[r2SCAN meta-GGA] Sn4C3Ge [R3m], (11-20) surface, 5.7 Å film (remark: doubtful: it includes the strain energy of another functional's geometry): surface energy = 0.53 J/m2
[SevenNet-l3i5 (machine-learned potential)] cubic calcium fluoride, (111) facet, 15.7 Å film: surface energy = 0.38 J/m2; vs measured: surface energy 0.45 J/m² (single crystal, (111) face, low temperature, cleavage)
[MACE-MPA-0 (machine-learned potential)] α-cristobalite silica [P41212], (001) facet, 5.3 Å film: surface energy = 1.90 J/m2; vs measured: SiO2 (phase not stated): mean surface energy 0.287 J/m²
[r2SCAN meta-GGA] vanadium aluminum carbide MAX phase, (10-10) facet, 10.1 Å film (remark: doubtful: it includes the strain energy of another functional's geometry): surface energy = 3.26 J/m2
[r2SCAN+D3(BJ)] InGaAs2 [Cm], (010) facet, 6.2 Å film (remark: doubtful: it includes the strain energy of another functional's geometry): surface energy = 0.78 J/m2
[PBE+D4] SrZnAlSi2 [P3m1], (11-20) surface, 4.2 Å film: surface energy = 0.97 J/m2
[MACE-MPA-0 (machine-learned potential)] GeSiO4 [P21], (001) surface, 21.1 Å film: surface energy = 1.39 J/m2
[GGA-PBEsol] CdHgS2 [P3m1], (11-20) surface, 8.3 Å film: surface energy = 0.29 J/m2
[GGA-PBEsol] TaAl [P4/mmm], (110) surface, 11.9 Å film: surface energy = 2.27 J/m2
[PET-OMAD-S (machine-learned potential)] Sc2PtZn [Fm-3m], (110) facet, 6.9 Å film: surface energy = 1.27 J/m2
[GGA-PBEsol] WC-type MoN [P-6m2], (11-20) surface, 8.5 Å film: surface energy = 2.22 J/m2
[WC] IrCu [P-6m2], (11-20) facet, 6.6 Å film (remark: doubtful: it includes the strain energy of another functional's geometry): surface energy = 2.64 J/m2
[rigid-ion Morse (force field)] CaZnO2 [R-3m], (11-20) facet, 8.0 Å film: surface energy = 1.31 J/m2
[PBE+D3(BJ)] SnGeSiN4 [P21/m], (010) facet, 7.8 Å film (remark: doubtful: it includes the strain energy of another functional's geometry): surface energy = 1.97 J/m2
[MACE-MPA-0+D3(BJ) (machine-learned potential)] zirconia (ZrO2) [P42/nmc], (100) facet, 3.6 Å film: surface energy = 1.16 J/m2; vs measured: ZrO2 (tetragonal, P42/nmc): mean surface energy 0.9 J/m² (nanostructure, surface enthalpy, nanocrystalline samples, area from XRD crystallite size, oxide melt solution calorimetry)
[revPBE+D3(BJ)] cesium tin(IV) iodide double perovskite, (111) facet, 20.9 Å film: surface energy = 0.20 J/m2
[PET-MAD-S 1.6 (machine-learned potential)] beta-silicon nitride, (0001) facet, 7.3 Å film: surface energy = 3.00 J/m2; vs measured: Si3N4 (phase not stated): mean surface energy 1.8 J/m² (clean powder)
[PET-OMat-S (machine-learned potential)] SnGe [P63/mmc], (11-20) facet, 9.7 Å film: surface energy = 0.44 J/m2
[GGA-PBEsol] CoNiCu [P3m1], (11-20) facet, 4.9 Å film: surface energy = 2.46 J/m2
[GGA-PBEsol] Zr3CN2 [Immm], (010) facet, 9.2 Å film: surface energy = 1.63 J/m2
[r2SCAN meta-GGA] W3Mo4 [C2/m], (110) facet, 12.9 Å film (remark: doubtful: it includes the strain energy of another functional's geometry): surface energy = 3.37 J/m2
[SevenNet-0 (machine-learned potential)] CrB-type vanadium monoboride [Cmcm], (001) facet, 7.4 Å film: surface energy = 3.34 J/m2
[SevenNet-l3i5 (machine-learned potential)] BaNi2AsP [I4mm], (100) facet, 7.9 Å film: surface energy = 0.66 J/m2
[GGA-PBEsol] orthorhombic magnesium silicon nitride [Pna21], (010) facet, 6.5 Å film: surface energy = 2.11 J/m2
[AM05] WMoGeSi3 [Amm2], (010) surface, 4.6 Å film (remark: doubtful: it includes the strain energy of another functional's geometry): surface energy = 2.39 J/m2
[MACE-MPA-0 (machine-learned potential)] NiAs-type chromium antimonide [P63/mmc], (11-20) facet, 3.9 Å film: surface energy = 0.78 J/m2
[GGA-PBEsol] Si2GeN4 [P21/m], (010) facet, 7.4 Å film: surface energy = 2.63 J/m2
[GGA-PBEsol] MoRuSi [F-43m], (110) facet, 6.1 Å film: surface energy = 2.70 J/m2
[DFT-LDA] CsCl-type MnRh, (110) facet, 4.2 Å film: surface energy = 2.41 J/m2
[r2SCAN+rVV10] hexagonal close-packed yttrium, (10-10) facet, 18.7 Å film: surface energy = 1.14 J/m2
[AM05] yttrium niobate (YNbO4) [P2/c], (001) facet, 5.3 Å film: surface energy = 0.91 J/m2
[SevenNet-l3i5 (machine-learned potential)] SnPbS2 [P4/mmm], (110) surface, 8.8 Å film: surface energy = 0.21 J/m2